First-principles data

| compound | symmetry | case | theory | remark | isotropic ³⁵Cl hyperfine coupling a [MHz] | axial ³⁵Cl hyperfine coupling b (A∥ = a + 2b) [MHz] |
|---|---|---|---|---|---|---|
| 4H-SiC | P63mc | B on Si's site next to Cl on C's site, 4H polytype, charge +1, spin 1/2, on the hexagonal site of C and the quasi-cubic site of Si, about C1 symmetry, nucleus: Cl with 3 Si at 2.20 to 2.48 Å and 1 B at 2.36 Å, part of the defect, 2.48 Å from the atom with the most spin | DFT-HSE06 | the isotropic part lacks core polarization; in a test radical the isotropic part was over 25% off the all-electron value | 59.4 | 1.71 |